## InAl₂P₂As in Cm, (010) surface plane, 8.0 Å film
PBEsol results
E_vac − E_VBM: 5.53 eV

## actinium oxychloride in P4/nmm, (100) surface plane, 6.3 Å film
HSE06 results
E_vac − E_VBM: 5.81 eV